DFT (PBEsol) gives TiV$_{2}$NbO$_{8}$ in #35 (-3% axial strain in the [001] direction) a total magnetic moment per atom of 0.2 μB/atom.
DFT (PBE) predicts that Mn$_{4}$Fe$_{2}$B in #227 has a total magnetic moment per atom of 0.7 μB/atom.
DFT (PBE) predicts that CuCo$_{2}$Ni in #25 (shear strain of +1.12% between the [100] and [001] directions) has a total magnetic moment per atom of 1.0 μB/atom.
rSCAN predicts that CoSnS$_{3}$ in #161 (spin-polarized, FM) has a total magnetic moment per atom of 0.2 μB/atom.
LDA (VWN) gives Co$_{3}$Fe in #221 a total magnetic moment per atom of 1.8 μB/atom.
DFT-LDA predicts that Co$_{9}$PtNi$_{2}$ in #123 has a total magnetic moment per atom of 1.4 μB/atom.
PBE+U predicts that Cs$_{2}$CuCrF$_{6}$ in #139 has a total magnetic moment per atom of 0.0 μB/atom.
DFT (PBE) gives ReCrO$_{4}$ in #71 (+0.75% axial strain in the [001] direction) a total magnetic moment per atom of 0.0 μB/atom.